Computed values

Q: What does PBE0-D3(BJ)//ωB97X-D3(BJ) give for the gas-phase dissociative electron attachment e⁻ + IrClBr → IrCl + Br⁻ (remark: not checked against measurements)?
A: The thermodynamic energy threshold E_thr at 0 K is 0.26 eV.

Task: estimate the LAK on r2SCAN geometries result for a Zn atom (bonded to 4 O; 3.42 Å from the defect) at an O vacancy (charge 0; the missing O was bonded to 1 In, 1 Ga and 1 Zn; nearest metals Ga at 1.4 Å, Zn at 2.0 Å, In at 2.0 Å, In at 3.3 Å and Zn at 3.4 Å) in In-Ga-Zn oxide (amorphous, 2:3:1 metal atomic ratio) (remark: such values missed their lab check; a learned potential made the glass).
Answer: C_Q (e²qQ/h) of ⁶⁷Zn 26.6 MHz